Calculated properties

r2SCAN run on low-density amorphous InGaZnO₄ (4.75 g/cm³), O atom (neighbours Zn at 1.90 Å (which has 5 O), In at 2.01 Å (4 O), In at 2.03 Å (5 O)), quenched sample no. 2, free of defects (remark: not checked against measurements; a learned potential made the glass) finished: initial-state O 1s binding-energy shift (relative to its element's mean in the defect-free film) = -0.59 eV